compound & system & functional & remark & result \\
\hline
copper on the gallium site with added hydrogen near the interface of a-Al$_{2}$O$_{3}$ on a-InGaZnO$_{4}$ & 1.9 Å into the a-InGaZnO$_{4}$ from interface 1 & HISS & one site in one model; a metastable level in HSE06; includes a wider rearrangement of the stack; its depth differs with its charge; the same calculation in HSE06 missed its lab check & transition level above valence band of amorphous InGaZnO4 (+3/+2) 1.33 eV; transition level above valence band of amorphous InGaZnO4 (+2/+1) 1.71 eV \\
interstitial H near the interface of amorphous SiO2 on amorphous InGaZnO4 (model 2) & 1.5 Å into the amorphous SiO2 from interface 1, bonded to 1 O at charge +1, bonded to 1 O at charge -1 & HISS & one site in one model; a metastable level in HSE06; includes a wider rearrangement of the stack; the H stays a proton, with its electrons on the stack's own atoms; the same calculation in HSE06 missed its lab check & transition level above valence band of amorphous InGaZnO4 (0/-1) 3.26 eV \\